First-principles data

## Sb4O5Br2 (P21/c)
DFT-r2SCAN results
zz component of the Br electric-field-gradient tensor in its principal axis system: 12.8 ×10²¹ V/m²
η_Q(Br): 0.37
modulus of the bromine nuclear quadrupole coupling e²Qq/h: 95.8 MHz
maximum bromine nuclear quadrupole resonance (NQR) frequency: 49.0 MHz

## FrRb2H3 (P-3m1)
r²SCAN+rVV10 results
zz component of the Fr electric-field-gradient tensor in its principal axis system: -15.9 ×10²¹ V/m²
η_Q(Fr): 0.00
zz component of the Rb electric-field-gradient tensor in its principal axis system: 1.50 ×10²¹ V/m²
η_Q(Rb): 0.00
modulus of the rubidium nuclear quadrupole coupling e²Qq/h: 4.84 MHz
maximum rubidium nuclear quadrupole resonance (NQR) frequency: 2.42 MHz